formula	symmetry	case	theory	remark	highest optical phonon frequency at Γ [1/cm]
ordered MgCl1.5Br0.5	No. 187	-	PBEsol	without LO-TO splitting	346
fluorite-type Al2Cu	No. 225	-	EAM (force field)	without LO-TO splitting	322
ordered Ba0.5Ca0.5HfO3	No. 123	-	PBEsol	without LO-TO splitting	825
ordered In0.5Ga0.5P0.5As0.5	No. 156	+2.25% uniaxial strain parallel to [0001]	PBEsol	without LO-TO splitting	324